Simulation summary

When Cd diffusion by exchange with a vacancy in ZrSi2 in Cmcm (on Si's site, paired with a vacancy of Si, axes c < a < b) is calculated with RPBE on r²SCAN geometries (remark: the same calculation in r2SCAN missed its lab check), the activation energy of diffusion at a fixed vacancy concentration is 1.20 eV. We ran PBEsol on r²SCAN geometries on Rh migration by the vacancy mechanism in HfN in Fm-3m (on Hf's site, paired with a vacancy of Hf) (remark: the same calculation in r2SCAN missed its lab check) and found that its activation energy of diffusion at a fixed vacancy concentration is 2.87 eV. When In diffusion by exchange with a vacancy in NbN in P-6m2 (on Nb's site, paired with a vacancy of Nb) is calculated with RPBE on r²SCAN geometries (remark: the same calculation in r2SCAN missed its lab check), the activation energy of diffusion at a fixed vacancy concentration is 2.47 eV. We ran r2SCAN on Fe diffusion by exchange with a vacancy in TaC in Fm-3m (on Ta's site, paired with a vacancy of Ta) (remark: this method missed its lab check) and found that its activation energy of diffusion at a fixed vacancy concentration is 4.48 eV. We ran optB86b-vdW on r²SCAN geometries on Zn diffusion by exchange with a vacancy in Ta2AlC in P63/mmc (on Al's site, paired with a vacancy of Al) (remark: the same calculation in r2SCAN missed its lab check) and found that its activation energy of diffusion at a fixed vacancy concentration is 0.71 eV. We ran RPBE on r²SCAN geometries on Mg migration by the vacancy mechanism in MoSi2 in I4/mmm (on Si's site, paired with a vacancy of Si) (remark: the same calculation in r2SCAN missed its lab check; may not be converged with the cell's size) and found that its activation energy of diffusion at a fixed vacancy concentration is 0.85 eV. We ran r2SCAN on Bi diffusion by exchange with a vacancy in VN in P-6m2 (on N's site, paired with a vacancy of N) (remark: this method missed its lab check; a structure wasn't relaxed in its final electronic state; an upper bound) and found that its activation energy of diffusion at a fixed vacancy concentration is 3.30 eV. We ran optB86b-vdW on r²SCAN geometries on Pt diffusion by exchange with a vacancy in MoC in P-6m2 (on Mo's site, paired with a vacancy of Mo) (remark: the same calculation in r2SCAN missed its lab check) and found that its activation energy of diffusion at a fixed vacancy concentration is 2.69 eV. We ran RPBE on r²SCAN geometries on Ti diffusion by exchange with a vacancy in Ru2Al3 in I4/mmm (on Ru's site, paired with a vacancy of Ru) (remark: the same calculation in r2SCAN missed its lab check; a structure wasn't relaxed in its final electronic state; an upper bound) and found that its activation energy of diffusion at a fixed vacancy concentration is 2.84 eV. We ran optB86b-vdW on r²SCAN geometries on Ir diffusion by exchange with a vacancy in TaN in P-6m2 (on N's site, paired with a vacancy of N) (remark: the same calculation in r2SCAN missed its lab check) and found that its activation energy of diffusion at a fixed vacancy concentration is 2.48 eV. When v_N-mediated Pt_N diffusion in TiTaN2 in I41/amd (an ordered alloy) is calculated with r2SCAN (remark: this method missed its lab check), the activation energy of diffusion at a fixed vacancy concentration is 2.47 eV. We ran r2SCAN on Os diffusion by exchange with a vacancy in NbB2 in P6/mmm (on Nb's site, paired with a vacancy of Nb) (remark: this method missed its lab check; the ideal crystal is unstable in this method) and found that its activation energy of diffusion at a fixed vacancy concentration is 4.52 eV. When Y diffusion by exchange with a vacancy in TiSi in Pnma (on Ti's site, paired with a vacancy of Ti, axes b < c < a) is calculated with r2SCAN (remark: this method missed its lab check), the activation energy of diffusion at a fixed vacancy concentration is 3.22 eV. We ran r2SCAN on Re migration by the vacancy mechanism in NbC in Fm-3m (on Nb's site, paired with a vacancy of Nb) (remark: this method missed its lab check) and found that its activation energy of diffusion at a fixed vacancy concentration is 4.06 eV.